Computed values

r2SCAN meta-GGA predicts that a neutral vacancy on the Se sublattice in orthorhombic palladium diselenide [Pbca] (Se-rich case, periodic cell with 24 atoms) (remark: doubtful: it includes the strain energy of another functional's geometry) has a formation energy E_f of 1.36 eV.

PET-OMat-S (machine-learned potential) predicts that the neutral N self-interstitial in rock-salt scandium nitride [Fm-3m] (Sc-rich case, periodic cell with 54 atoms) has a formation energy E_f of 7.55 eV.

rev-vdW-DF2 gives a neutral Hg vacancy in Cd3HgSTe2Se [Cm] (32-atom cell, from the pure elements) (remark: doubtful: it includes the strain energy of another functional's geometry) a formation energy E_f of 1.48 eV.

DFT (PBE) gives neutral interstitial H in hexagonal Ge3Si3N8 [P-6] (28 atoms per supercell, pure elements as reference) (remark: doubtful: it includes the strain energy of another functional's geometry) a formation energy E_f of 2.59 eV.

PBE+D3(BJ) predicts that a neutral Hf vacancy (site 2 of 2) in Hf2N2ClBr [R3m] (24-atom cell, from the pure elements) has a formation energy E_f of 12.02 eV.

DFT (PBE) predicts that neutral interstitial Li in orthorhombic GeSi3O8 [Cmmm] (24 atoms per supercell, pure elements as reference) (remark: doubtful: it includes the strain energy of another functional's geometry) has a formation energy E_f of 2.70 eV.

SevenNet-0 (machine-learned potential) predicts that a neutral vacancy on the Hf sublattice in orthorhombic HfTaSi [Pnma] (24 atoms per supercell, pure elements as reference) has a formation energy E_f of 3.42 eV.

PET-OMat-S (machine-learned potential) gives a neutral vacancy on the Ag sublattice in tetragonal AgI (silver iodide) [I-4m2] ((001) biaxial strain ε = +3%, 32-atom cell, Ag-rich limit) a formation energy E_f of 0.28 eV.

rVV10 gives a neutral vacancy on the Hf sublattice in trigonal HfPtSe2Te2 [P3m1] (24 atoms per supercell, pure elements as reference) a formation energy E_f of 4.02 eV.

PET-OMat-S (machine-learned potential) predicts that a neutral Y interstitial in half-Heusler YNiBi [F-43m] (24-atom cell, from the pure elements) has a formation energy E_f of 2.40 eV.

SevenNet-0+D3(BJ) (machine-learned potential) gives a neutral Zn vacancy (site 1 of 3) in CdZn3O4 [P3m1] (32-atom cell, from the pure elements) a formation energy E_f of 5.75 eV.

DFT (PBE) gives a neutral Sb-on-As antisite defect (site 1 of 2) in monoclinic Ga4PAs2Sb [Pm] ((001) biaxial strain ε = -2.4% (indexed on the ordered crystal's axes), 32 atoms per cell, elemental reference states) a formation energy E_f of 0.59 eV.

PBE+D3 predicts that a neutral Hg-on-S antisite defect in tetragonal CdHgS2 [P-4m2] (32 atoms per supercell, pure elements as reference) (remark: doubtful: it includes the strain energy of another functional's geometry) has a formation energy E_f of 2.91 eV.

SevenNet-l3i5 (machine-learned potential) predicts that a neutral vacancy on the F sublattice (3-fold site) in orthorhombic NaMgF3 (sodium magnesium fluoride) [Pnma] (40 atoms per supercell, pure elements as reference) has a formation energy E_f of 5.57 eV.

SevenNet-l3i5 (machine-learned potential) gives a neutral Se-on-Te antisite defect (next to 1 Bi and 2 In) in a sheet of Bi2InSbTe3Se3 (20 atoms per supercell, pure elements as reference) a formation energy E_f of -0.32 eV.

MACE-MPA-0+D3(BJ) (machine-learned potential) gives a neutral vacancy on the Se sublattice (site 1 of 3) in hexagonal Mo2SSe3 [P-6m2] (36 atoms per supercell, pure elements as reference) a formation energy E_f of 2.75 eV.

DFT (PBE) predicts that a neutral vacancy on the C sublattice in tetragonal Zr2CN [P4/mmm] (32 atoms per supercell, pure elements as reference) (remark: doubtful: it includes the strain energy of another functional's geometry) has a formation energy E_f of 1.18 eV.

optB88-vdW gives a neutral vacancy on the Ga sublattice (site 2 of 3) in rhombohedral InGa5N6 [R3] (24 atoms per supercell, pure elements as reference) (remark: doubtful: it includes the strain energy of another functional's geometry) a formation energy E_f of 7.22 eV.

DFT (PBEsol) gives neutral interstitial H in monoclinic CdZnW2O8 [P2] (24 atoms per supercell, pure elements as reference) a formation energy E_f of 0.83 eV.

r2SCAN meta-GGA gives a neutral Sr vacancy in SrI2 [Fm-3m] (24-atom cell, Sr-rich) a formation energy E_f of 7.33 eV.

PBE+D3(BJ) predicts that a neutral Se-on-Te antisite defect in rhombohedral In2TeSe [R3m] (28 atoms per supercell, pure elements as reference) has a formation energy E_f of -0.47 eV.

DFT (PBEsol) gives a neutral vacancy on the P sublattice in monoclinic VPO5 (vanadyl phosphate) [C2/m] (28 atoms per supercell, pure elements as reference) (remark: doubtful) a formation energy E_f of 11.07 eV.

DFT (PBEsol) predicts that a neutral vacancy on the Cu sublattice in stannite-type copper zinc germanium sulfide (32 atoms per supercell, pure elements as reference) has a formation energy E_f of 0.73 eV.

MACE-MPA-0 (machine-learned potential) predicts that a neutral Nb vacancy in NbReB4 [P-6m2] (48-atom cell, from the pure elements) has a formation energy E_f of 4.51 eV.